Simulation summary

| formula | space group | case | functional | cell volume per atom [A^3/atom] |
|---|---|---|---|---|
| As₃GaIn₃Sb | Amm2 | +1.2% isotropic strain within the (100) plane | HSE06 | 29 |